Computed values

nitrided SiO2 on Si0.75Ge0.25(110) strained to Si, mean line of the regular O atoms inside the amorphous SiO2 in a stack | PBEsol ΔSCF on HSE06 geometries (remark: one small model of the interface) | O 1s line position on the binding-energy scale (Si0.75Ge0.25 VBM at zero, calibrated to one measured line): 532.72 eV
Al2O3(0001) (α phase, clean surface), surface O atom (bonded to 3 Al, and to Mo of the adsorbate; 0.1 Å below the adsorbate-free surface's top heavy atom; one of 2 alike) beside the adsorbed product of the step MoCl5 → MoCl4* + Cl*, surface concentration Γ = 0.73 nm⁻² | HSE06 ΔSCF on r²SCAN+rVV10 geometries (remark: its lab check passed, but had no case like this; the product may have lower forms) | EB(O 1s) (adsorbate-free surface E_vac = 0, calibrated to one experimental line): 536.00 eV | ΔEB(O 1s) relative to the substrate line: 0.76 eV
amorphous SiO2 with 4.1 OH per nm², surface O atom (bonded to H and Si, and to Ti of the adsorbate; donating an H bond to O; 0.6 Å below the adsorbate-free surface's top heavy atom) beside intact adsorbed TiF4, coverage 0.69 per nm² | HSE06 ΔSCF on r²SCAN+rVV10 geometries (remark: its lab check passed, but had no case like this; one small patch, and a learned potential made the glass; the surface is metastable, as it has a lower form) | EB(O 1s) (adsorbate-free surface E_vac = 0, calibrated to one experimental line): 538.58 eV | ΔEB(O 1s) relative to the substrate line: 0.41 eV
MIM structure with a monoclinic HfO2(010) dielectric, TiN(001) electrodes and 3.7 × 10¹⁴ cm⁻² of excess O, O atom (bonded to 2 Hf at 1.98 to 2.00 Å and 1 La at 2.21 Å; bonded to the added La; 2.4 Å into the monoclinic HfO2(010) from the electrode's outer plane) at La on Ti's site (0.5 Å outside the electrode's outer plane) in a stack | PBEsol ΔSCF on r²SCAN geometries (remark: atoms' shifts narrowly missed their lab check; one small model of the interface; the oxide's binding energies are probably too high) | O 1s binding energy relative to the Fermi level, calibrated to one measured line: 530.47 eV
clean Rh(111), O atom (in C4MoO4; bonded to C and Mo) of reacted Mo(CO)6 (split into C4MoO4 (on Rh) and 2 × CO (on Rh)), surface concentration Γ = 1.01 nm⁻² | PBEsol ΔSCF on r²SCAN+rVV10 geometries (remark: its lab check passed, but had no case like this; other products may be lower) | O 1s binding energy (referenced to the Fermi level, calibrated to one measured line): 530.98 eV
amorphous Al2O3 film with TiN(001) top and bottom electrodes and 5.2 × 10¹⁴ cm⁻² of extra oxygen, O atom (bonded to 3 Al at 1.75 to 1.97 Å; 5.5 Å into the amorphous Al2O3 from the electrode's outer plane) in a stack | LAK ΔSCF on r²SCAN geometries (remark: atoms' shifts narrowly missed their lab check; one small model of the interface; the stack has a lower, rebuilt form; the oxide's binding energies are probably too high) | O 1s binding energy relative to the Fermi level, calibrated to one measured line: 531.59 eV
clean Cu(111), O atom (in OH; bonded to H, and to 3 Cu of the surface) of reacted HO2 (split into OH (on Cu) and O (on Cu)), surface concentration Γ = 1.14 nm⁻² | RPBE ΔSCF on r²SCAN+rVV10 geometries (remark: other products may be lower) | O 1s binding energy (referenced to the Fermi level, calibrated to one measured line): 531.17 eV
(2×2)-O/Ru(0001) (0.25 ML, hcp hollow), O atom (bonded to O, and to 2 Ru of the surface) of intact adsorbed O2, surface concentration Γ = 0.99 nm⁻² | PBEsol ΔSCF on r²SCAN+rVV10 geometries (remark: at best metastable, as a reacted form is lower) | O 1s binding energy (referenced to the Fermi level, calibrated to one measured line): 531.45 eV
pristine rutile TiO2(110) | HSE06 ΔSCF on r²SCAN+rVV10 geometries | BE(O 1s) relative to E_vac for interior atoms ~4 Å beneath the surface (single-line experimental calibration): 536.14 eV
a-HfO2 (6.7 OH/nm²), surface O atom (bonded to Hf, and to Si of the adsorbate; accepting an H bond from O; 0.1 Å above the adsorbate-free surface's top heavy atom) beside reacted Si(nPr)Cl3 (split into C3H7Cl2Si (on O) and Cl (on Hf)), surface concentration Γ = 0.84 nm⁻² | r²SCAN ΔSCF on r²SCAN+rVV10 geometries (remark: its lab check passed, but had no case like this; one small patch, and a learned potential made the glass; other products may be lower) | EB(O 1s) (adsorbate-free surface E_vac = 0, calibrated to one experimental line): 535.79 eV | ΔEB(O 1s) relative to the substrate line: 1.44 eV | initial-state component of the O 1s binding energy shift with respect to the substrate line: 0.65 eV | core-hole screening contribution to the O 1s BE shift relative to the substrate signal: 0.79 eV
pristine (-111) facet of m-ZrO2, surface O atom (bonded to 3 Zr; 0.4 Å below the surface's top heavy atom; one of 6 alike) | r²SCAN ΔSCF on r²SCAN+rVV10 geometries (remark: its lab check passed, but had no case like this) | O 1s CEBE (vs. vacuum, calibrated to one measured line): 534.88 eV | ΔEB(O 1s) relative to the substrate line: -0.27 eV | initial-state component of the O 1s binding energy shift with respect to the substrate line: -0.37 eV | core-hole screening contribution to the O 1s BE shift relative to the substrate signal: 0.10 eV
pristine CoSi2(111) terminated by a complete Si–Co–Si triple layer, O atom (bonded to C; one of 4 alike) of intact adsorbed W(CO)6, surface concentration Γ = 0.91 nm⁻² | r²SCAN ΔSCF on r²SCAN+rVV10 geometries (remark: its lab check passed, but had no case like this; partly dissociated, with a bond stretched by over 18%; at best metastable, as a reacted form is lower) | O 1s binding energy (referenced to the Fermi level, calibrated to one measured line): 532.18 eV